Simulation summary

| crystal | space group | theory | real dielectric function ε1(633 nm) | optical dielectric constant (imaginary part, 633 nm) |
|---|---|---|---|---|
| Mg₄Ir | I4/m | DFT (r2SCAN) | 0.02 | 21 |